{"compound": "EuCu", "space_group": "P63/mmc, #194", "method": "DFT-r2SCAN", "shear sound speed (polycrystalline) [km/s]": 1.471, "Θ_D (elastic) [K]": 162.7}
{"compound": "MnAgTl2Te4", "space_group": "I-42m, #121", "method": "DFT-PBEsol", "shear sound speed (polycrystalline) [km/s]": 1.159, "Θ_D (elastic) [K]": 120.2}
{"compound": "SrCoSb", "space_group": "P63/mmc", "system": "on the lattice of SrPdSb", "method": "DFT-PBEsol", "shear sound speed (polycrystalline) [km/s]": 2.036, "Θ_D (elastic) [K]": 225.9}
{"compound": "La2FeIr4Ga3", "space_group": "P-4m2, #115", "method": "DFT-PBEsol", "remark": "not the ground state", "shear sound speed (polycrystalline) [km/s]": 1.778, "Θ_D (elastic) [K]": 227.1}
{"compound": "Pb2CdSnTe4", "space_group": "Cccm, #66", "method": "PET-OMat-S (machine-learned potential)", "shear sound speed (polycrystalline) [km/s]": 1.559, "Θ_D (elastic) [K]": 161.6}
{"compound": "CsMg2Cd2As3", "space_group": "P4mm, #99", "method": "DFT-HSE06", "shear sound speed (polycrystalline) [km/s]": 1.887, "Θ_D (elastic) [K]": 206.2}
{"compound": "VCo2Ga", "space_group": "Pm-3m, #221", "method": "PET-OMat-S (machine-learned potential)", "shear sound speed (polycrystalline) [km/s]": 3.301, "Θ_D (elastic) [K]": 476.8}
{"compound": "Ta5Mn4Fe", "space_group": "P4/mmm, #123", "method": "DFT-PBEsol", "shear sound speed (polycrystalline) [km/s]": 2.746, "Θ_D (elastic) [K]": 381.2}
{"compound": "Sr2AuSbO6", "space_group": "C2/m, #12", "system": "in the unit cell of Sr2AuBiO6", "method": "DFT-r2SCAN", "shear sound speed (polycrystalline) [km/s]": 2.467, "Θ_D (elastic) [K]": 331.5}
{"compound": "Pd5Ni2Sb", "space_group": "I4/mmm", "method": "DFT-PBEsol", "shear sound speed (polycrystalline) [km/s]": 2.246, "Θ_D (elastic) [K]": 311.2}
{"compound": "MgLaZn2In", "space_group": "F222, #22", "system": "atomic ordering with F222 symmetry", "method": "MACE-MPA-0 (machine-learned potential)", "shear sound speed (polycrystalline) [km/s]": 2.365, "Θ_D (elastic) [K]": 275.5}
{"compound": "MgCrRh2", "space_group": "P4/mmm, #123", "method": "DFT-HSE06", "shear sound speed (polycrystalline) [km/s]": 3.009, "Θ_D (elastic) [K]": 410.9}
{"compound": "FeAlGe", "space_group": "P42/mmc, #131", "method": "vdW-DF3-opt1", "shear sound speed (polycrystalline) [km/s]": 3.677, "Θ_D (elastic) [K]": 500.2}
{"compound": "CoPdZrSi2", "space_group": "F222", "system": "F222 order", "method": "PET-OMat-S (machine-learned potential)", "shear sound speed (polycrystalline) [km/s]": 3.166, "Θ_D (elastic) [K]": 429.7}
{"compound": "YScTl2S4", "space_group": "P2/m, #10", "method": "DFT-PBEsol", "shear sound speed (polycrystalline) [km/s]": 2.298, "Θ_D (elastic) [K]": 264.9}
{"compound": "CaAg2S2", "space_group": "P-3m1, #164", "method": "DFT-PBEsol", "shear sound speed (polycrystalline) [km/s]": 2.376, "Θ_D (elastic) [K]": 292.4}